Relaxed structures from a DFT study of these cases:
- N on Si's site with added H near the interface of nitrided SiO2 on Si(001)
- N on Si's site near the interface of nitrided SiO2 on Si(001)

They can include metastable forms and reference structures, such as a clean host or a free molecule. Learned potentials proposed many of the starting structures, and made any amorphous part.

A periodic cell (H5N10O79Si168, charge +1), relaxed in r2SCAN:
262
Lattice="12.1738 0 0 0 12.1738 0 0.1774 0.0424 29.7856" pbc="T T T"
O 0.734 5.754 0.135
O 4.859 9.852 0.173
O 7.214 2.58 0.316
Si 10.699 11.707 0.325
Si 1.619 0.275 0.371
Si 8.762 3.036 0.564
O 1.273 3.398 0.648
Si 4.021 5.374 0.554
Si 10.762 7.874 0.605
Si 6.361 10.367 0.6
Si 5.78 1.901 0.671
Si 8.482 6.983 0.726
Si 3.411 9.276 0.713
Si 0.063 6.326 1.559
Si 9.784 1.241 1.736
Si 1.4 2.196 1.751
Si 10.928 9.867 1.819
Si 4.841 3.653 1.901
Si 8.595 4.952 1.889
Si 3.741 7.286 1.87
Si 7.336 8.636 1.894
Si 6.094 0.026 2.01
Si 2.406 10.923 1.974
Si 11.626 1.83 3.108
Si 10.539 5.428 3.095
Si 1.824 6.748 3.123
Si 8.014 0.606 3.223
Si 6.719 4.312 3.198
Si 5.542 7.914 3.235
Si 9.145 9.273 3.248
Si 3.064 2.964 3.252
Si 0.575 10.299 3.257
Si 4.227 11.632 3.304
Si 9.824 7.309 4.447
Si 12.175 0.019 4.549
Si 7.354 2.463 4.54
Si 11.023 3.634 4.531
Si 2.405 4.875 4.489
Si 6.118 6.096 4.594
Si 1.228 8.495 4.588
Si 4.879 9.749 4.572
Si 3.677 1.238 4.69
Si 8.551 11.012 4.665
Si 9.172 3.071 5.907
Si 0.631 4.269 5.914
Si 4.243 5.482 5.881
Si 7.987 6.705 5.872
Si 11.568 7.905 5.911
Si 3.065 9.124 5.928
Si 6.7 10.365 5.949
Si 1.811 0.618 5.956
Si 5.546 1.851 5.956
Si 10.381 11.612 5.981
Si 9.733 1.263 7.324
Si 1.221 2.46 7.298
Si 4.883 3.684 7.279
Si 8.547 4.896 7.278
Si 12.179 6.092 7.277
Si 3.664 7.293 7.283
Si 7.333 8.508 7.263
Si 10.973 9.731 7.276
Si 2.448 10.951 7.282
Si 6.113 12.182 7.313
Si 3.059 3.061 8.641
Si 10.358 5.521 8.644
Si 1.833 6.697 8.641
Si 5.5 7.894 8.643
Si 9.138 9.14 8.634
Si 0.629 10.323 8.622
Si 4.277 11.567 8.641
Si 7.899 0.641 8.702
Si 11.57 1.858 8.659
Si 6.698 4.301 8.652
Si 3.664 1.222 9.977
Si 10.951 3.701 9.989
Si 2.465 4.893 10.017
Si 9.739 7.333 10.034
Si 1.23 8.515 10.016
Si 4.879 9.725 10.001
Si 8.517 10.944 10.002
Si 12.177 12.146 9.951
Si 7.235 2.481 10.06
Si 6.109 6.103 10.063
Si 1.851 0.532 11.275
Si 9.123 3.098 11.332
Si 0.62 4.273 11.33
Si 10.369 11.535 11.316
Si 4.26 5.521 11.437
Si 7.939 6.718 11.432
Si 11.571 7.992 11.389
Si 3.032 9.144 11.386
Si 6.687 10.345 11.367
Si 5.355 1.904 11.452
Si 1.171 2.329 12.549
Si 9.738 1.215 12.571
Si 12.157 6.094 12.695
Si 6.02 12.184 12.677
Si 8.529 4.856 12.779
Si 3.709 7.365 12.836
Si 7.298 8.547 12.786
Si 10.962 9.796 12.806
Si 2.397 10.945 12.752
Si 4.675 3.733 12.915
Si 7.918 0.668 13.867
Si 11.587 1.683 13.915
Si 1.679 7.05 13.949
Si 6.68 4.244 14.148
Si 10.429 5.404 14.12
Si 9.122 9.167 14.135
Si 4.23 11.531 14.073
Si 2.606 3.049 14.208
Si 0.602 10.428 14.215
Si 5.528 7.961 14.259
Si 11.597 3.598 15.201
Si 3.802 1.273 15.346
N 1.286 3.873 15.292
Si 8.554 11.162 15.315
Si 7.593 2.44 15.363
Si 9.705 7.23 15.397
Si 0.133 0.157 15.606
Si 6.004 5.984 15.557
Si 1.113 8.568 15.645
Si 4.917 9.854 15.622
Si 5.859 1.368 16.584
Si 9.719 2.526 16.633
Si 10.202 0.04 16.681
Si 6.625 11.26 16.691
Si 2.014 4.062 16.85
Si 7.825 6.919 16.773
Si 2.107 0.994 16.887
Si 4.003 5.589 16.878
Si 11.29 8.078 16.874
Si 3.149 8.757 16.861
H 10.72 9.453 16.922
O 3.459 7.146 16.98
O 7.24 8.485 17.004
O 2.042 2.533 17.516
H 5.593 1.898 17.949
O 1.073 4.945 17.857
O 9.235 3.261 18.063
O 2.44 12.093 18.076
N 10.011 11.371 18.219
N 7.218 10.84 18.338
O 4.437 5.228 18.407
O 0.454 10.478 18.351
Si 7.072 9.136 18.502
N 3.006 9.381 18.495
Si 1.99 10.733 18.849
O 5.599 8.749 19.014
Si 8.416 6.729 19.072
Si 8.519 11.713 19.063
O 8.254 1.152 19.192
Si 11.214 7.487 19.217
Si 11.239 10.594 19.191
Si 8.501 2.747 19.433
O 8.201 8.349 19.379
Si 0.957 5.266 19.455
O 0.481 6.817 19.619
O 7.15 5.99 19.731
N 9.981 6.235 19.657
Si 4.135 8.741 19.676
O 7.036 3.396 19.77
Si 3.916 5.606 19.898
N 11.007 9.035 20.031
O 11.94 4.367 20.088
O 2.408 5.033 20.136
O 3.832 7.209 20.107
O 1.961 10.957 20.446
O 11.385 11.717 20.37
Si 6.628 4.74 20.603
Si 10.455 4.802 20.635
O 8.793 11.216 20.584
N 9.48 3.309 20.757
O 5.026 4.872 20.823
O 4.126 9.69 20.989
Si 10.131 11.7 21.404
Si 2.948 10.578 21.674
Si 10.778 9.03 21.773
O 7.424 4.899 22.007
O 9.897 0.927 22.072
O 10.636 5.333 22.172
O 9.48 8.187 22.231
Si 9.341 2.417 22.282
O 3.457 11.969 22.31
O 10.506 10.51 22.403
O 12.095 8.498 22.551
O 2.244 9.675 22.8
O 7.868 2.221 22.978
O 5.851 0.517 23.058
O 10.379 3.04 23.332
Si 7.104 5.613 23.427
Si 11.044 4.495 23.506
O 5.505 5.538 23.5
O 7.519 7.174 23.544
Si 4.319 0.33 23.558
O 0.473 4.398 23.602
Si 0.984 9.103 23.619
Si 8.802 8.16 23.717
Si 7.008 1.226 23.952
O 2.939 5.225 24.005
O 3.873 1.779 24.163
O 8.418 9.639 24.289
O 7.945 0.066 24.528
O 0.395 10.286 24.538
O 7.817 4.751 24.592
O 1.413 7.897 24.599
Si 1.614 4.62 24.713
Si 4.408 5.426 24.652
H 9.747 7.559 24.653
O 4.19 11.395 24.733
O 10.407 5.076 24.869
Si 8.751 10.991 25.136
O 10.308 11.442 25.078
O 6.218 1.954 25.212
Si 4.662 2.455 25.442
O 4.697 4.077 25.505
O 4.521 6.786 25.518
O 1.914 3.277 25.552
Si 9.043 4.646 25.649
Si 11.686 10.911 25.725
O 1.116 5.63 25.849
O 5.387 9.381 25.888
Si 0.904 7.2 25.969
Si 4.377 10.639 26.133
O 9.143 3.15 26.256
O 11.511 7.4 26.266
Si 5.286 7.856 26.467
O 0.373 12.043 26.485
O 2.991 9.981 26.685
O 8.365 10.771 26.691
O 6.764 7.333 26.781
N 3.803 2.034 26.904
O 8.791 5.663 26.859
O 11.29 9.861 26.881
Si 2.314 2.916 27.079
O 1.724 7.75 27.234
O 9.225 8.211 27.267
Si 10.826 8.399 27.329
O 4.858 11.725 27.253
O 10.821 1.476 27.499
Si 8.173 7.005 27.482
Si 9.426 2.264 27.59
O 1.182 1.998 27.739
Si 2.885 8.728 27.722
Si 12.266 0.827 27.762
N 8.25 1.054 27.841
H 7.286 1.358 27.775
O 4.324 7.963 27.773
Si 4.221 0.826 28.05
O 2.344 4.229 28.057
Si 8.447 11.551 28.108
O 9.546 3.305 28.847
O 11.353 8.114 28.817
O 9.867 11.316 28.886
O 2.96 0.399 28.982
O 5.36 1.452 29.015
O 7.297 10.864 29.022
O 7.936 6.782 29.053
H 5.108 5.616 29.181
O 2.564 9.196 29.224
N 0.22 0.086 29.347
Si 2.081 4.685 29.608

A periodic cell (H5N10O79Si168, charge +1), relaxed in r2SCAN:
262
Lattice="12.1738 0 0 0 12.1738 0 0.1774 0.0424 29.7856" pbc="T T T"
O 0.733 5.752 0.144
O 4.859 9.84 0.177
O 7.212 2.576 0.329
Si 10.695 11.708 0.331
Si 1.616 0.272 0.374
Si 8.76 3.034 0.575
Si 4.024 5.366 0.562
Si 10.76 7.864 0.595
Si 6.357 10.358 0.61
Si 5.778 1.899 0.683
O 1.279 3.397 0.656
Si 8.479 6.981 0.728
Si 3.41 9.266 0.718
Si 0.058 6.322 1.567
Si 9.784 1.238 1.744
Si 1.402 2.191 1.756
Si 10.926 9.858 1.811
Si 4.841 3.648 1.914
Si 8.592 4.951 1.897
Si 3.741 7.276 1.876
Si 7.334 8.627 1.903
Si 6.093 0.019 2.016
Si 2.407 10.915 1.972
Si 11.63 1.822 3.111
Si 10.537 5.424 3.104
Si 1.823 6.736 3.127
Si 8.016 0.595 3.228
Si 6.72 4.301 3.213
Si 5.541 7.899 3.242
Si 9.148 9.263 3.249
Si 0.576 10.284 3.246
Si 3.066 2.952 3.261
Si 4.226 11.62 3.305
Si 11.025 3.625 4.533
Si 2.405 4.862 4.493
Si 9.826 7.306 4.458
Si 12.186 12.176 4.538
Si 7.352 2.444 4.552
Si 6.121 6.085 4.607
Si 1.224 8.485 4.585
Si 4.875 9.735 4.571
Si 3.68 1.222 4.695
Si 8.555 11 4.667
Si 9.176 3.055 5.909
Si 0.633 4.255 5.919
Si 4.243 5.464 5.889
Si 7.991 6.701 5.884
Si 11.576 7.896 5.922
Si 3.059 9.109 5.923
Si 6.697 10.348 5.943
Si 1.815 0.596 5.956
Si 5.545 1.819 5.973
Si 10.402 11.584 5.968
Si 9.759 1.233 7.299
Si 1.225 2.438 7.295
Si 4.883 3.66 7.284
Si 8.559 4.885 7.279
Si 12.185 6.079 7.281
Si 3.655 7.28 7.277
Si 7.333 8.511 7.27
Si 10.991 9.725 7.293
Si 2.447 10.93 7.285
Si 6.1 12.14 7.334
Si 3.058 3.031 8.646
Si 6.704 4.291 8.643
Si 1.836 6.682 8.647
Si 5.486 7.894 8.63
Si 9.147 9.13 8.636
Si 7.937 0.581 8.66
Si 11.579 1.834 8.656
Si 10.368 5.504 8.651
Si 0.652 10.308 8.651
Si 4.262 11.495 8.677
Si 3.655 1.181 9.979
Si 7.324 2.438 9.974
Si 10.976 3.676 9.984
Si 2.466 4.868 10.015
Si 6.087 6.111 10.031
Si 9.736 7.324 10.024
Si 1.235 8.493 10.034
Si 8.543 10.929 10.024
Si 12.191 12.146 9.975
Si 4.829 9.647 10.077
Si 1.866 0.499 11.336
Si 5.484 1.773 11.313
Si 9.147 3.081 11.319
Si 0.626 4.273 11.342
Si 4.259 5.511 11.421
Si 7.902 6.728 11.391
Si 11.558 7.975 11.372
Si 6.697 10.285 11.359
Si 10.395 11.547 11.354
Si 3.002 8.959 11.517
Si 9.837 1.266 12.614
Si 1.259 2.391 12.626
Si 4.982 3.671 12.677
Si 8.457 4.86 12.699
Si 12.072 6.1 12.656
Si 6.094 12.136 12.66
Si 7.251 8.505 12.806
Si 10.958 9.769 12.8
Si 2.394 10.86 12.78
Si 3.508 7.104 13.035
Si 3.242 2.692 13.777
Si 7.982 0.674 13.858
Si 11.671 1.827 14.022
Si 10.265 5.492 13.994
Si 4.291 11.435 14.025
Si 9.1 9.178 14.133
Si 6.728 4.236 14.153
Si 0.598 10.307 14.245
Si 5.449 7.871 14.255
Si 1.391 6.313 14.418
Si 11.438 3.882 15.198
N 0.927 4.737 15.338
Si 8.584 11.176 15.32
Si 3.914 1.156 15.36
Si 7.614 2.43 15.356
Si 9.675 7.268 15.398
Si 0.107 0.112 15.548
Si 5.989 5.951 15.58
Si 1.08 8.401 15.649
Si 4.931 9.805 15.62
Si 5.928 1.327 16.601
Si 10.213 0.096 16.697
Si 2.014 1.045 16.706
Si 9.687 2.62 16.657
Si 1.88 4.3 16.726
Si 6.657 11.227 16.681
Si 7.812 6.92 16.774
Si 3.969 5.633 16.893
Si 11.269 8.078 16.914
Si 3.112 8.788 16.854
O 1.796 2.664 17.031
O 7.194 8.469 17.027
H 10.688 9.448 16.972
O 3.538 7.213 17.058
H 5.598 1.866 17.948
O 2.362 0.075 17.998
O 1.139 4.981 18.008
O 9.166 3.312 18.09
N 10.019 11.424 18.23
N 7.241 10.836 18.332
O 4.297 5.175 18.425
O 0.448 10.543 18.352
Si 7.062 9.139 18.522
N 3.002 9.494 18.463
Si 1.988 10.864 18.798
O 5.586 8.805 19.049
Si 8.412 6.729 19.068
Si 8.517 11.733 19.067
O 8.234 1.171 19.199
Si 11.241 10.631 19.204
Si 11.195 7.503 19.252
O 8.188 8.345 19.391
Si 8.462 2.767 19.464
Si 0.955 5.304 19.582
O 7.133 5.977 19.688
N 9.963 6.245 19.687
O 0.451 6.85 19.713
Si 4.098 8.805 19.655
O 6.992 3.393 19.818
Si 3.871 5.648 19.926
O 3.789 7.262 20.049
N 10.993 9.07 20.04
O 11.926 4.39 20.171
O 2.387 5.095 20.307
O 1.996 11.12 20.39
O 11.38 11.743 20.395
Si 6.606 4.769 20.61
O 8.788 11.234 20.587
Si 10.427 4.823 20.676
N 9.454 3.326 20.78
O 5.014 4.947 20.834
O 4.073 9.729 20.984
Si 10.118 11.721 21.418
Si 2.914 10.658 21.643
Si 10.747 9.053 21.781
O 7.421 4.95 22
O 9.868 0.942 22.09
O 10.588 5.356 22.217
O 9.436 8.22 22.223
Si 9.325 2.436 22.305
O 3.451 12.018 22.32
O 10.487 10.532 22.42
O 12.045 8.499 22.576
O 2.151 9.76 22.734
O 7.855 2.25 23.007
O 5.846 0.539 23.081
O 10.375 3.049 23.349
Si 7.102 5.633 23.434
Si 11.034 4.507 23.531
O 5.506 5.524 23.514
Si 4.312 0.358 23.574
O 0.466 4.416 23.601
O 7.492 7.199 23.563
Si 0.954 9.134 23.605
Si 8.78 8.181 23.718
Si 7 1.248 23.978
O 2.941 5.225 24.004
O 3.869 1.807 24.181
O 8.402 9.658 24.299
O 7.937 0.088 24.552
O 7.833 4.767 24.586
H 9.735 7.572 24.637
O 1.443 7.933 24.569
O 0.372 10.289 24.56
Si 1.609 4.636 24.712
Si 4.404 5.435 24.66
O 4.171 11.415 24.74
O 10.417 5.072 24.91
O 10.295 11.454 25.101
O 6.211 1.976 25.239
Si 8.738 11.005 25.151
Si 4.655 2.477 25.463
O 4.686 4.099 25.536
O 4.519 6.808 25.507
O 1.895 3.296 25.562
Si 9.038 4.648 25.664
Si 11.672 10.923 25.747
O 1.121 5.666 25.832
Si 0.917 7.238 25.936
O 5.381 9.401 25.887
Si 4.374 10.66 26.139
O 11.521 7.451 26.221
O 9.122 3.15 26.267
Si 5.284 7.874 26.462
O 0.369 12.059 26.492
O 2.993 10.008 26.705
O 8.35 10.772 26.703
O 6.761 7.351 26.779
N 3.789 2.049 26.918
O 8.772 5.661 26.874
O 11.28 9.886 26.917
Si 2.3 2.93 27.087
O 1.722 7.779 27.215
O 9.228 8.209 27.254
Si 10.829 8.405 27.32
O 4.865 11.748 27.254
O 10.811 1.48 27.51
Si 8.166 7.015 27.483
Si 9.414 2.265 27.6
Si 2.884 8.743 27.723
Si 12.259 0.837 27.772
H 7.276 1.357 27.77
O 1.172 2.012 27.753
O 4.322 7.974 27.768
N 8.239 1.055 27.852
Si 4.215 0.838 28.057
O 2.332 4.244 28.062
Si 8.437 11.553 28.12
O 11.351 8.078 28.803
O 9.538 3.307 28.857
O 9.857 11.322 28.896
O 2.953 0.397 28.982
O 5.349 1.463 29.027
O 7.292 10.859 29.033
O 7.928 6.8 29.055
H 5.112 5.608 29.189
O 2.56 9.185 29.231
N 0.215 0.089 29.353
Si 2.081 4.687 29.617

A periodic cell (H5N10O79Si168, net moment 1 μB), relaxed in r2SCAN:
262
Lattice="12.1738 0 0 0 12.1738 0 0.1774 0.0424 29.7856" pbc="T T T"
O 0.741 5.759 0.144
O 4.859 9.857 0.167
O 7.216 2.582 0.308
Si 10.695 11.722 0.33
Si 1.615 0.281 0.374
Si 8.763 3.046 0.555
O 1.288 3.398 0.642
Si 4.03 5.378 0.565
Si 10.771 7.876 0.605
Si 6.36 10.376 0.603
Si 5.784 1.906 0.677
Si 8.493 6.982 0.721
Si 3.415 9.277 0.717
Si 0.07 6.333 1.571
Si 9.789 1.257 1.737
Si 1.407 2.202 1.755
Si 10.931 9.876 1.813
Si 4.849 3.657 1.911
Si 8.604 4.957 1.894
Si 3.75 7.291 1.879
Si 7.342 8.638 1.885
Si 6.1 0.032 2.017
Si 2.412 10.926 1.971
Si 11.634 1.841 3.11
Si 10.548 5.439 3.103
Si 1.832 6.755 3.132
Si 8.022 0.617 3.228
Si 6.729 4.319 3.209
Si 5.553 7.92 3.242
Si 9.149 9.281 3.245
Si 3.071 2.967 3.26
Si 0.582 10.303 3.251
Si 4.231 11.637 3.308
Si 12.193 0.025 4.541
Si 11.039 3.647 4.535
Si 2.416 4.882 4.495
Si 9.837 7.327 4.456
Si 7.365 2.471 4.55
Si 6.133 6.106 4.606
Si 1.234 8.506 4.593
Si 4.886 9.755 4.578
Si 3.685 1.24 4.699
Si 8.563 11.022 4.668
Si 9.19 3.083 5.909
Si 0.645 4.279 5.923
Si 4.253 5.489 5.89
Si 8.005 6.723 5.883
Si 11.583 7.92 5.929
Si 3.067 9.135 5.934
Si 1.819 0.62 5.966
Si 5.554 1.854 5.966
Si 6.707 10.377 5.955
Si 10.41 11.612 5.973
Si 6.113 0.014 7.329
Si 9.778 1.268 7.303
Si 1.239 2.469 7.304
Si 4.894 3.69 7.287
Si 8.579 4.912 7.283
Si 12.197 6.102 7.29
Si 3.664 7.303 7.285
Si 7.351 8.531 7.275
Si 10.999 9.752 7.301
Si 2.449 10.954 7.3
Si 6.723 4.316 8.638
Si 5.501 7.917 8.631
Si 7.953 0.631 8.658
Si 11.595 1.871 8.669
Si 3.069 3.071 8.659
Si 10.387 5.524 8.669
Si 1.844 6.71 8.663
Si 9.162 9.149 8.653
Si 0.647 10.338 8.676
Si 4.268 11.569 8.668
Si 12.208 0.016 9.993
Si 3.654 1.232 10.004
Si 7.327 2.473 9.985
Si 11.002 3.707 10.019
Si 2.475 4.902 10.038
Si 6.109 6.128 10.032
Si 4.855 9.719 10.024
Si 8.549 10.969 10.01
Si 9.77 7.344 10.05
Si 1.23 8.512 10.058
Si 5.482 1.863 11.329
Si 9.159 3.1 11.331
Si 6.696 10.353 11.338
Si 10.394 11.574 11.346
Si 1.842 0.607 11.38
Si 0.652 4.292 11.397
Si 4.287 5.543 11.427
Si 7.931 6.734 11.397
Si 3.036 9.097 11.448
Si 11.584 7.946 11.451
Si 9.809 1.267 12.627
Si 6.053 12.188 12.649
Si 1.272 2.446 12.728
Si 4.926 3.688 12.719
Si 8.533 4.883 12.734
Si 7.304 8.565 12.746
Si 12.181 6.086 12.789
Si 10.984 9.812 12.801
Si 2.39 10.945 12.77
Si 3.647 7.307 12.899
Si 7.933 0.669 13.861
Si 4.246 11.545 14.05
Si 11.603 1.858 14.051
Si 3.127 3.039 14.069
Si 6.735 4.251 14.118
Si 10.35 5.425 14.117
Si 9.122 9.204 14.099
Si 5.535 7.98 14.2
Si 1.755 6.645 14.269
Si 0.6 10.418 14.255
Si 8.517 11.152 15.319
Si 3.755 1.214 15.394
Si 7.39 2.368 15.365
Si 9.739 7.304 15.354
Si 10.969 3.594 15.459
Si 6.128 6.054 15.485
Si 12.191 0.171 15.593
Si 2.472 4.722 15.559
Si 1.15 8.538 15.617
Si 4.943 9.879 15.563
Si 5.747 1.287 16.639
Si 10.102 0.035 16.71
Si 9.346 2.436 16.676
N 1.226 3.856 16.714
Si 7.897 6.969 16.718
Si 6.607 11.224 16.71
Si 1.893 1.096 16.801
Si 4.164 5.832 16.764
Si 11.328 8.1 16.849
Si 3.162 8.906 16.817
H 10.747 9.469 16.933
O 7.214 8.48 17.021
O 3.669 7.366 17.052
O 1.747 2.694 17.429
O 0.969 4.899 17.669
H 5.558 1.853 18.001
O 2.283 0.114 18.072
O 8.953 3.228 18.103
N 9.954 11.342 18.247
O 4.337 5.211 18.26
N 3.013 9.554 18.447
O 0.428 10.516 18.36
N 7.172 10.786 18.37
Si 7.025 9.082 18.532
Si 1.955 10.871 18.822
Si 8.411 6.664 19.003
O 5.554 8.704 19.053
Si 8.465 11.649 19.105
Si 11.201 7.427 19.159
Si 11.207 10.562 19.189
O 8.172 1.075 19.293
Si 0.901 5.116 19.308
O 8.133 8.258 19.409
Si 8.349 2.68 19.506
O 7.158 5.81 19.545
O 0.455 6.68 19.478
N 9.964 6.177 19.615
Si 4.05 8.756 19.617
Si 3.819 5.607 19.749
O 6.883 3.268 19.93
O 11.883 4.241 19.978
O 2.355 4.926 19.99
O 3.654 7.212 19.958
N 11.014 8.973 20.02
O 1.96 11.068 20.426
O 11.342 11.672 20.386
Si 6.545 4.729 20.566
Si 10.426 4.73 20.57
O 8.761 11.122 20.616
O 4.949 4.962 20.722
N 9.412 3.266 20.759
O 4.039 9.643 20.979
Si 10.093 11.64 21.421
Si 2.913 10.601 21.647
Si 10.769 8.973 21.762
O 7.359 4.992 21.947
O 9.829 0.865 22.089
O 10.671 5.269 22.099
O 9.463 8.145 22.238
Si 9.325 2.379 22.282
O 3.477 11.962 22.307
O 10.503 10.452 22.411
O 12.075 8.444 22.568
O 2.168 9.73 22.772
O 7.862 2.236 23.012
O 5.853 0.517 23.076
O 10.404 2.992 23.3
Si 7.067 5.643 23.396
Si 11.053 4.457 23.453
O 5.471 5.534 23.487
Si 4.319 0.323 23.564
O 0.48 4.368 23.586
O 7.466 7.206 23.554
Si 0.957 9.098 23.614
Si 8.775 8.161 23.719
Si 7.003 1.232 23.973
O 2.921 5.241 24.021
O 3.868 1.772 24.17
O 8.409 9.647 24.287
O 7.807 4.765 24.539
O 7.937 0.072 24.55
O 1.444 7.905 24.59
O 0.362 10.254 24.562
Si 1.596 4.621 24.713
Si 4.395 5.43 24.655
H 9.697 7.548 24.667
O 4.179 11.39 24.739
O 10.395 5.063 24.799
Si 8.742 10.992 25.145
O 10.298 11.444 25.089
O 6.208 1.958 25.231
Si 4.65 2.457 25.448
O 4.686 4.079 25.504
O 4.533 6.788 25.522
O 1.911 3.287 25.56
Si 9.035 4.654 25.596
Si 11.674 10.915 25.741
O 1.066 5.635 25.831
O 5.387 9.386 25.897
Si 0.906 7.212 25.951
Si 4.372 10.641 26.142
O 9.133 3.166 26.231
O 11.515 7.452 26.236
Si 5.292 7.86 26.474
O 0.367 12.06 26.479
O 2.99 9.978 26.697
O 8.358 10.768 26.699
O 8.801 5.684 26.8
O 6.77 7.344 26.793
N 3.795 2.042 26.911
O 11.282 9.892 26.924
Si 2.31 2.928 27.088
O 1.734 7.736 27.224
O 9.231 8.22 27.273
Si 10.832 8.414 27.335
O 4.853 11.734 27.254
O 10.817 1.497 27.487
Si 8.187 7.005 27.471
Si 9.417 2.282 27.57
H 7.281 1.371 27.74
O 1.175 2.012 27.743
Si 2.885 8.719 27.727
Si 12.258 0.841 27.762
N 8.244 1.067 27.815
O 4.327 7.96 27.777
Si 4.216 0.833 28.056
O 2.343 4.246 28.057
Si 8.439 11.567 28.108
O 9.53 3.321 28.83
O 11.366 8.091 28.811
O 9.856 11.342 28.889
O 2.95 0.403 28.977
O 5.352 1.459 29.022
O 7.972 6.747 29.04
O 7.287 10.888 29.023
H 5.115 5.619 29.189
O 2.563 9.18 29.229
N 0.214 0.099 29.344
Si 2.09 4.695 29.615
